r²SCAN gives Ru_Mo× in WMoRuIr [Pmmm] (pure-element reservoirs, 32-atom supercell) a formation energy E_f of 0.0 eV.
MVS gives Pd_Al in YAP (yttrium orthoaluminate) (25% Pd doping) a net μ_spin per cell of 1 μB and a maximum local spin moment of 0.695 μB.
rev-vdW-DF2 predicts that Se₅S₃ [P1] (remark: doubtful: the gap is so narrow that the bands may be inverted) has an effective mass of electrons of 0.21 m_e.
r²SCAN gives the (10-10) surface of ScAu5 [P-62m] (13.0 Å film) a specific surface energy of 1.0 J/m2.
HISS predicts that the (100) face of SrAuZn₃ [I4mm] (film 4.3 angstroms in thickness) (remark: doubtful: it includes the strain energy of another functional's geometry) has a specific surface energy of 0.8 J/m2.
GGA-PBEsol gives Li_Sn in D019 Ni₃Sn (on 1 of 6 sublattice sites) an electronic density of states near the Fermi level (within about 0.4 eV) of 1.099 states/eV per atom.
r²SCAN gives a neutral Rh vacancy in FeRhNi2 [P4/mmm] (32-atom cell, from the pure elements) a formation energy E_f of 2.2 eV.
PBEsol+DMFT predicts that the (100) face of VPd₅ [Cmmm] (film 3.8 angstroms in thickness) has a largest persistent d-electron local moment in the paramagnet of 1.480 μB, a largest equal-time local magnetic moment of any d shell of 2.251 μB and a quasiparticle mass enhancement of 1.928.
r2SCAN+rVV10 gives Si_Ga (10-fold site) in ScFeGa₃ [Pm3̄m] (on 1 of 18 sublattice sites) a substitution energy E_sub of -0.2 eV.
r2SCAN+D3(BJ)+SOC predicts that Ag_Sn in Ti₂Sn [P6₃/mmc] (on 1 of 12 sublattice sites) has an electronic density of states near the Fermi level (within about 0.4 eV) of 0.850 states/eV per atom.
PET-OMAD-S (machine-learned potential) gives In_Pd (site 3 of 4) in Nb₂PtPd₉ [P4/mmm] (on 1 of 18 sublattice sites) a substitution energy E_sub of 1.2 eV.
MACE-MPA-0 (machine-learned potential) gives V₅Ge [Cmmm] a shear modulus (VRH average) of 58.55 GPa, a Young's modulus (Voigt–Reuss–Hill average) of 157.3 GPa, a Poisson's ratio (Voigt–Reuss–Hill average) of 0.343, a v_L (polycrystal) of 6.009 km/s, a polycrystalline shear wave velocity of 2.935 km/s and a Debye temperature Θ_D from the average sound velocity of 414.0 K.
LDA gives the (101) face of Fe₂Ir₃Zn [P4/mmm] (film 10.4 angstroms in thickness) an electronic density of states near the Fermi level (within about 0.2 eV) of 1.082 states/eV per atom, a degree of spin polarisation around E_F of -2.40 % and a maximum local spin moment of 2.861 μB.
HSE06 predicts that the (100) surface of In2GaAsSb2 [I-4m2] (4.4 Å film) has a calculated energy band gap of 1.4 eV.
HISS+SOC predicts that the (11-20) surface of SrSn2As2 [R-3m] (4.2 Å film) (remark: doubtful: it includes the strain energy of another functional's geometry) has a specific surface energy of 0.5 J/m2.
HISS gives the (010) face of RhAsS [Pca2₁] (film 5.8 angstroms in thickness) a calculated energy band gap of 1.2 eV. In the lab, bulk RhAsS (phase not stated) shows a band gap of 1.2 eV.